When aqueous [TiO(C2H4O2)(OH)2]²⁻ (distorted square pyramidal, singlet, ligand bound by 2 alcohol O; ligand, in any protonation state: ethylene glycol) is calculated with ωB97M-V/SMD//B3LYP-D4 with no outer waters, the lowest Wiberg bond order from Ti to the ligand's alcohol O is 0.55, the highest Wiberg bond order from Ti to the ligand's alcohol O is 0.58, the Wiberg bond order from Ti to oxo is 1.61, the lowest Wiberg bond order from Ti to hydroxide is 0.60 and the highest Wiberg bond order from Ti to hydroxide is 0.66.